We ran DFT (PBEsol) on a sheet of Hf2Pt2Se3S5 (+3% biaxial strain in its plane) and found that its CBM depth below vacuum is 4.72 eV.
When Sc2Pb (#194) is calculated with PW91, the theoretical E_gap is 0.00 eV.